unsaturated Si bond (backing atoms Ge, Ge, O) in the vicinity of the boundary between HfO2/SiO2 and Si0.75Ge0.25(001) constrained to the Si in-plane lattice parameter, 0.4 Å into the Si0.75Ge0.25 from interface 4, the lower (001) face of Si0.75Ge0.25 against SiO2, total charge 0, reaction: Si-H + HF → Si-F + H2; RPBE + transition-state theory with a kT/h prefactor (remark: one path at one site in one model; the products have a lower arrangement; not checked against measurements); log10 of the reverse-reaction rate per second with zero-point vibrational energy correction, 125 °C: -15.7; log10 of the reverse-reaction rate per second with zero-point vibrational energy correction, 400 °C: -3.8
the aqueous oxidation of the Si-H bond of Si(OSiH3)3-H (a cluster model of silicon's native oxide) by H2O2 with F⁻, 3 further explicit waters, etchant at 1 mol/L, its parts already together, multistep oxidation; ωB97M-V/C-PCM//B3LYP-D4 (remark: this method missed its lab check); Gibbs free energy of association of the separated reactants into the reactant complex at 25 °C: 38.1 kJ mol⁻¹; Gibbs free energy difference ΔG at 25 °C of transition state 1 (Si-O formation accompanied by H transfer) with respect to the sum of the isolated reactants: 51.7 kJ mol⁻¹; ΔGIM relative to the sum of the isolated reactants (adduct intermediate, T = 25 °C): 42.6 kJ mol⁻¹; ΔG(separated reactants → product complex) at 25 °C: -420.0 kJ mol⁻¹
adsorbate-free β-Si3N4(0001) surface, band of the rock of CH3 bonded to N (mixed with the rock of CH3 bonded to C; twist of CH2 bonded to C and N; the highest in wavenumber of 3 such; one mode per cell) at the reacting site after the step Hf(NEtMe)4 → Hf(NEtMe)3* + NEtMe*, in-plane cell area of 1.5 nm²; rev-vdW-DF2 (remark: such values missed their lab check in r2SCAN+rVV10; the product may have lower forms); harm. freq.: 1206 cm-1
isolated system of one neutral helium atom and one neutral ruthenium atom, spin-polarized (unrestricted), lowest state found; scalar-relativistic r²SCAN; difference between the numbers of majority- and minority-spin electrons at 0.8 Å: 2; difference between the numbers of majority- and minority-spin electrons at 0.9 Å: 2; difference between the numbers of majority- and minority-spin electrons at 1 Å: 2; difference between the numbers of majority- and minority-spin electrons at 1.1 Å: 2; difference between the numbers of majority- and minority-spin electrons at 1.2 Å: 2; difference between the numbers of majority- and minority-spin electrons at 1.3 Å: 2
Cl-covered Ge(001)-2×1, reaction H2(g) + Cl* → H* + HCl(g) (exchange with a surface group; the two bonds swap partners) at a surface Sn atom next to Ge, A = 2.56 nm² per surface cell; ωB97M-V//r²SCAN+rVV10 (remark: not checked against measurements); adsorption energy before reaction, E(adsorbed) − E(separated): -0.05 eV; reaction energy after desorption of the gaseous product, relative to the separated reactants: 0.60 eV; reaction energy from separated reactants to adsorbed products, before desorption: 0.40 eV; product desorption energy: 0.20 eV
an isolated pair of neutral O and F atoms, lowest electronic state found, relative to the separate atoms; scalar-relativistic PBE0 (remark: not checked against measurements); interaction energy at a separation of 0.07 Å: 9409.9 eV; interaction energy at a separation of 0.1 Å: 5602.9 eV; interaction energy at a separation of 0.125 Å: 3926.4 eV; interaction energy at a separation of 0.15 Å: 2879.4 eV; interaction energy at a separation of 0.2 Å: 1714.8 eV; interaction energy at a separation of 0.25 Å: 1125.9 eV
Ru(0001)-(1×1)-H with H in all fcc hollows, C atom (bonded to H and 2 N; C-N 1.32 to 1.34 Å) of intact adsorbed 1,2,4-triazole, θ = 0.99 nm⁻²; r²SCAN ΔSCF on r²SCAN+rVV10 geometries (remark: its lab check passed, but had no case like this; a charge-transfer final state, so the main line may lie higher); binding energy of the C 1s photoemission line (zero at the Fermi level, calibrated using one measured line): 286.40 eV
Y/Ta co-substituted Pca2₁ Hf0.5Zr0.5O2 (Y on 12.5% of cation sites, Ta on 12.5% of cation sites), fully relaxed at zero stress, one Hf12Zr12Y4Ta4O64 special quasirandom structure, uniform switching path that exchanges the polar and spacer layers; r²SCAN+rVV10 (remark: not checked against measurements); energy of the polarization-reversed state with respect to the starting state, for a fixed dopant arrangement: -8.2 meV per formula unit; Ps = ΔP/2 along the c axis: 52.6 μC cm⁻²
c-Si, V(Si)-B(Si), μ_tot(q = 0) = 1 μB, μ_tot(q = -1) = 2 μB; DD-r²SCAN (remark: the spin is unsure; such values missed their lab check); vertical PL energy, conduction band electron captured by the defect at q = 0: 0.23 eV; vertical optical ionization energy, electron to the conduction band, initial charge state -1: 0.63 eV; vertical luminescence energy for valence-band hole capture, initial defect charge -1: 0.52 eV; vertical excitation energy from the VBM to the defect level, initial charge state 0: 0.91 eV
4H-SiC, point defect Ag(i), total spin moment of 1 μB in the +2 charge state and 0 μB in the +1 charge state, with a metastable structure in the +1 charge state; DD-r²SCAN (remark: from an extrapolated curve; such barriers missed their lab check, and real ones can be far lower); classical thermal barrier for hole capture from the 1D configuration-coordinate model, starting charge state +1: 0.17 eV
vacant O site near the boundary between non-crystalline SiO2 and non-crystalline InGaZnO4, a-InGaZnO4 side of interface 2, d = 1.2 Å; r2SCAN (remark: one site in one model; a metastable level in HSE06; the glass itself may hold the carrier; the same calculation in HSE06 missed its lab check); (+1/0) charge transition level above the VBM of amorphous InGaZnO4: 0.96 eV
organosilica glass (SiCOH) with Si:CH3 = 3:1 (model composition Si30C10O55H30), reaction Si-O + NH3 → Si-NH2 + H-O of one molecule with one Si-O bond, one bond selected for low ETS, r = 1.62 Å, CN(attacked Si) = 4 O, CN(leaving O) = 2 Si, θ(Si–O–Si) = 122°; rev-vdW-DF2 on r²SCAN+rVV10 geometries (remark: barely checked against measurements; the glass is a bond-switching model; probably about 0.2 eV too low, to judge by coupled cluster on molecules; the starting state may be no true minimum); activation energy relative to the molecule's lowest-energy state next to the bond: 1.17 eV
organosilicate glass (SiCOH) with CH3/Si = 1 (Si22C22O33H66 model), reaction Si-O + H2O → Si-OH + H-O of one molecule with one Si-O bond, at one Si–O–Si linkage of 152°, 1.62 Å breaking bond selected for a low-energy saddle point, target Si bonded to 3 O and 1 C, leaving O to 2 Si; r²SCAN+rVV10 (remark: barely checked against measurements; the glass is a bond-switching model; probably about 0.2 eV too low, to judge by coupled cluster on molecules); TS energy (relative to the isolated molecule and bare glass): 0.97 eV; activation energy relative to the molecule's lowest-energy state next to the bond: 1.27 eV
amorphous phase of InGaZnO4 (3 K/ps quench), In atom (bonded to 4 O at 2.02 to 2.18 Å), defect-free quenched configuration #2; r2SCAN (remark: such values missed their lab check, which had only other elements; a learned potential made the glass); C_Q(¹¹⁵In): -408 MHz; quadrupolar asymmetry: 0.25
Si0.75Ge0.25(001)/SiO2 interface with Si0.75Ge0.25 pseudomorphically strained to Si, Si dangling bond (backed by two Si and one Ge, a centre of the Pb family) near the interface, 0.9 Å into the Si0.75Ge0.25 from interface 1, total charge 0, reaction: Si-H → bare Si + H in a nearby bond; r²SCAN + harmonic transition-state theory (remark: one path at one site in one model; more than one step, with one saddle converged; only H's modes are counted; no tunnelling; the same calculation in HSE06 missed its lab check); deuterium kinetic isotope effect (kH/kD) on the forward rate constant at 125 °C: 1.9; deuterium kinetic isotope effect (kH/kD) on the forward rate constant at 400 °C: 1.6
H-covered Ge(001)-2×1, with one P atom as the first atom's partner in its dimer, reaction H* + H* → H2(g) (recombinative desorption) at neighbouring atoms of two dimers in one row (Ge-H and Ge-H), no H on P, 2.56 nm² cell; HSE06-D3(BJ)//r²SCAN+rVV10 (remark: r2SCAN+rVV10 missed its lab check on barriers); activation energy barrier (Ea): 1.72 eV; reverse activation barrier measured from the adsorbed final state: 0.29 eV
bare Ru(0001) versus dried amorphous SiO2, with strained, exposed Si and 1.4 free OH per nm², initial uptake of tricarbonyl(trimethylenemethane)ruthenium after the inhibitor aniline (100 Pa; a full layer wherever it stays), 10 Pa precursor partial pressure; transition-state theory on rev-vdW-DF2//r²SCAN+rVV10 (no better than guessing on published processes) (remark: this method missed its lab check on sticking probabilities; first steps on ideal surfaces, not a film's selectivity; one patch of a glass that a learned potential made; the limits are for a further step that takes 1 s or no time; the slab has a lower form; this approach missed its lab check on selectivity; uptake on Ru(0001) may be too high; uptake on dried SiO2 may be too high); lower limit of log10 of the uptake rate on Ru(0001) over that on dried SiO2 (150 °C): 12.2; lower limit of log10 of the uptake rate on Ru(0001) over that on dried SiO2 (250 °C): 8.2; lower limit of log10 of the uptake rate on Ru(0001) over that on dried SiO2 (350 °C): 7.7; upper limit of log10 of the uptake rate on Ru(0001) over that on dried SiO2 (150 °C): 13.9; upper limit of log10 of the uptake rate on Ru(0001) over that on dried SiO2 (250 °C): 12.0; upper limit of log10 of the uptake rate on Ru(0001) over that on dried SiO2 (350 °C): 12.9
TiO2 with an amorphous structure, one Ne atom, single-cell bottleneck in a ring containing 5 titanium and 5 oxygen atoms, center-to-nearest-atom distance 1.34 Å in the pristine glass, closest approach 2.27 Å between Ne and O; r²SCAN+rVV10 (remark: not checked against measurements; a learned potential made the glass; bonds of the glass change; the top is approximate, as no saddle converged); permeation barrier (highest point on the lowest-barrier path through the glass, relative to the free gas): 1.94 eV; ETS − E_min for diffusion (TS: highest point of the easiest path through the glass, min: lowest-energy site): 1.78 eV; ZPVE contribution to the permeation energy barrier: 0.04 eV
α-cristobalite SiO2(101) with 4.9 Q³ silanols/nm², C atom (in C7H20HfN3; bonded to 2 H, N and C; one of 2 alike) of the adsorbed product of the step O-Hf(NEtMe)3* + MeNH2 → O-Hf(NHMe)(NEtMe)2* + HNEtMe (earlier: Hf(NEtMe)4 binds at O-H and loses NEtMe as HNEtMe), θ = 0.61 nm⁻²; HSE06 ΔSCF on r²SCAN+rVV10 geometries (remark: its lab check passed, but had no case like this; the product may have lower forms); carbon 1s ionisation energy referred to the adsorbate-free surface's vacuum level after calibration against a single measured line: 290.67 eV
isolated system of one neutral krypton atom and one neutral technetium atom, lowest state found, referenced to the free atoms; scalar-relativistic LDA (remark: not checked against measurements); interaction energy at a separation of 2.2 Å: 0.929 eV; interaction energy at a separation of 2.4 Å: 0.312 eV; interaction energy at a separation of 2.6 Å: 0.003 eV; interaction energy at a separation of 2.8 Å: -0.109 eV; interaction energy at a separation of 3 Å: -0.138 eV
Na adsorbed on free-standing single-layer 2H-MoTe2; dielectric-dependent range-separated hybrid r²SCAN (remark: the defect holds the carrier little better than the perfect sheet does; a charge is only barely stable; such values missed their lab check); acceptor level (0/−) above Ev: 1.79 eV; acceptor level (0/−) below Ec: 0.11 eV; vacuum-aligned ε(0/-1): -3.61 eV
scission of surface-bound MoO(CH3)Cl3 into surface-bound MoOCl3 and CH3 on Mo(111); RPBE//rev-vdW-DF2 (remark: only an estimate, as no saddle converged; a reactant or product has no intact minimum; further bonds break past the saddle); Ea from the adsorbed reactant: 0.90 eV
orthorhombic LuIrSi [Pnma], after r2SCAN structural relaxation, unit cell with b < a < c; r²SCAN with spin–orbit coupling + Boltzmann transport with a constant mean free path (remark: the same calculation in r2SCAN missed its lab check; the mean Hall coefficient's sign depends on the scattering that is assumed); 295 K ordinary Hall coeff. (low field, B along a, − for electrons, + for holes): 4.47 ×10⁻¹⁰ m³/C; ordinary RH (B ∥ b, B → 0, 295 K): 1.35 ×10⁻¹⁰ m³/C; low-field ordinary Hall coeff. (295 K, B ∥ c, n-type negative): -12.8 ×10⁻¹⁰ m³/C; ordinary Hall effect (OHE) coefficient averaged over orientations at 295 K (weak field, negative for electrons): -2.34 ×10⁻¹⁰ m³/C
an O vacancy in amorphous In2O3, Fermi level at the conduction band minimum, against ½O2; HISS (remark: a learned potential made the glass; not checked against measurements; some of its traps are shallow in r2SCAN, and may ionise in a larger cell); standard deviation of the site-dependent formation energy for the charge state q = 0: 0.39 eV